First-principles data

Task: estimate the r²SCAN result for Hf2CSe (P63/mmc).
Answer: formation energy -1.34 eV/atom

Task: estimate the PET-OMAD-S (machine-learned potential) result for KGaO2 (I-42d).
Answer: bulk modulus 64 GPa

Q: What does GGA-PBEsol give for Ca2VNi2 (C2/m)?
A: The mean distance from the V site to its 4 nearest neighbours is 2.389 Å.

Q: What does SevenNet-l3i5 (machine-learned potential) give for CsK2Br3 (Immm)?
A: The volume is 42.3 Å³/atom.

Task: estimate the PET-MAD-S 1.6 (machine-learned potential) result for TlHBr (Immm) (remark: doubtful: the cell is unstable against strain in DFT).
Answer: bulk modulus 6 GPa

Task: estimate the GGA-PBEsol result for BaS3 (Aea2) (+2.4% uniaxial strain along [010]) (remark: without LO-TO splitting).
Answer: highest zone-center phonon 470 cm-1

Q: What does MACE-MPA-0 (machine-learned potential) give for Ga2SbS4 (I4/m)?
A: The elastic constant C44 is 9.14 GPa, the Poisson's ratio (Hill average) is 0.127, the longitudinal speed of sound in a polycrystal is 3.083 km/s, the transverse speed of sound in a polycrystal is 2.015 km/s and the elastic Debye temperature is 223.3 K.

Task: estimate the HSE result for NbCo4Ag (F-43m) (remark: doubtful).
Answer: formation energy 0.00 eV/atom

Q: What does HSE give for BaLuO6I (P312) (under biaxial strain of +2% in the (0001) plane)?
A: The calculated smallest direct gap is 4.104 eV, the energy relative to the unstrained cell is 9.088 meV/atom and the mean in-plane stress, positive in tension is 4.354 GPa.

Q: What does SOGGA11-X give for GeSi3 (P-6m2) (-1% biaxial strain in the (0001) plane)?
A: The calculated band gap is 2.64 eV.

Q: What does HSE give for Mg3AuN (Pm-3m)?
A: The volume is 15.3 Å³/atom.

Q: What does GGA-PBEsol give for ordered Ba0.5Sr0.5O (Pbcm) ((2+2) SL)?
A: The mean lattice thermal conductivity at 300 K is 3.346 W/(m K) and the mean lattice thermal conductivity at 300 K with a single isotope of each element is 3.352 W/(m K).

Task: estimate the r²SCAN result for Mn3Ga2Al (Cmmm) (+4.5% shear strain between [010] and [001]).
Answer: mean distance to the nearest neighbour 2.599 Å, shortest distance from Ga to its first shell of neighbours 2.593 Å and longest distance from Ga to its first shell of neighbours 2.740 Å

Task: estimate the B3LYP result for wolframite-type GaTaO4 (P2/c) (under biaxial strain of +1.2% in the (001) plane).
Answer: volume 11.0 Å³/atom

Task: estimate the HISS+SOC result for ordered Mg0.6Zn0.4Se0.2Te0.8 (R3m).
Answer: calculated band gap 1.68 eV

Q: What does HSE give for Cd3Sn2Se4Te (R3m) (cell parameters taken from Pb3Sn2Se4Te)?
A: The calculated band gap is 0.75 eV.